DFT results

When trigonal Li2F (P-3m1) is calculated with AM05, the calculated bandgap energy is 0.00 eV.
When a freestanding sheet of TaSe2 (tantalum diselenide) is calculated with PBE+D3(BJ), the formation energy from the elements is -0.68 eV/atom.
We ran PBEsol on hexagonal Mg2ZnCuO4 (P-6m2) ((1+1) SL) and found that its density of states within about 0.4 eV of the Fermi energy is 0.219 states/eV per atom, its spin polarisation of the electronic states near the Fermi level is -47.58 % and its largest atomic spin magnetic moment is 0.572 μ_B.
We ran PBEsol on orthorhombic ordered Hf0.5Ti0.5PdCdZn (Pmm2) ((2+2) SL) (remark: doubtful: the average over energy may be far from the value at the Fermi level itself, and can even change the other way) and found that its density of states within about 0.4 eV of the Fermi energy is 0.655 states/eV per atom.
We ran LDA on a freestanding sheet of ordered GaSe0.5S0.5 (bilayer, one layer rotated by 180°, Se directly above Ga) (remark: doubtful) and found that its conduction band minimum below the vacuum level is 4.26 eV.
We ran mBJ on tetragonal Sr2Ca2As2O (I4/mmm) ((1+1) SL) and found that its electron band mass is 0.39 m0.
When monoclinic ordered Mo0.5W0.5Se0.25Te1.75 (Pm) ((1+1) SL) is calculated with GLLB-SC (remark: doubtful), the electron band mass is 0.61 m0.
When SiGeO4 (Cmmm) (1 + 1 superlattice) is calculated with HSE06@PBE, the calculated bandgap energy is 4.62 eV.
We ran MACE-MPA-0 (machine-learned potential) on monoclinic ScGaAl2O6 (Cm) ((1+1) SL) and found that its average volume per atom is 10.9 Å^3/atom.
We ran r2SCAN on trigonal FeZnSb2 (P-3m1) and found that its magnetic moment per atom is 0.38 μB per atom.
We ran MACE-MPA-0 (machine-learned potential) on trigonal Ni2SnBi (P-3m1) ((2+2) SL) and found that its G_Hill is 42.88 GPa, its Young's modulus E in the Hill approximation is 111.2 GPa, its isotropic Poisson ratio (VRH) is 0.296, its polycrystalline P-wave velocity is 3.876 km/s, its shear sound speed (polycrystalline) is 2.086 km/s and its θ_D from elastic constants is 261.0 K.
We ran r2SCAN on MgCdSi2As4 (I-4) and found that its formation energy from the elements is -0.32 eV/atom.
We ran LDA on a freestanding sheet of InTe (indium monotelluride) (2L, θ = 180°, Te-over-hollow registry) and found that its conduction band minimum below the vacuum level is 4.09 eV.
When tetragonal ordered HfGe0.5Si0.5S (P-4m2) is calculated with PET-OMat-S (machine-learned potential), the formation energy from the elements is -1.09 eV/atom.
When a freestanding sheet of NiClBr (bilayer, one layer rotated by 180°, Cl directly above Cl) is calculated with MACE-MPA-0+D3(BJ) (machine-learned potential), the interlayer binding energy of the bilayer is 0.230 J m-2.
When rhombohedral BaSrZnMoO6 (R-3m) ((2+2) SL) is calculated with HSE06@PBE, the calculated bandgap energy is 4.03 eV.